Formula  Case  Functional  Remark  Electron binding energy of occupied level 13, numbered downward from the highest with degenerate levels taken together [eV]  Electron binding energy of occupied level 14, numbered downward from the highest with degenerate levels taken together [eV]  Electron binding energy of occupied level 15, numbered downward from the highest with degenerate levels taken together [eV]  Electron binding energy of occupied level 16, numbered downward from the highest with degenerate levels taken together [eV]  Electron binding energy of occupied level 17, numbered downward from the highest with degenerate levels taken together [eV]  Electron binding energy of occupied level 18, numbered downward from the highest with degenerate levels taken together [eV]
gaseous Si(SiMe3)F2  name: difluoro(trimethylsilyl)silicon  G0W0@ωB97X-D3(BJ)//ωB97X-D3(BJ)  not checked against measurements  15.4  15.8  15.8  16.2  16.5  16.7